First-principles data

HgMg2S2Se in P3m1, #156 by MACE-MPA-0 (machine-learned potential) => stiffness matrix element C44 11.59 GPa, Hill-averaged Poisson ratio 0.367, polycrystalline longitudinal elastic wave velocity vl 4.037 km s⁻¹, aggregate shear-wave velocity VS 1.851 km s⁻¹, θD^el 210.3 K
AgC4N3 in Ima2, #46 by rev-vdW-DF2 => E_f 0.47 eV per atom